Computed values

1. Hg2TeS [P4/mmm]: SCAN volume per atom 24.2 Å³ per atom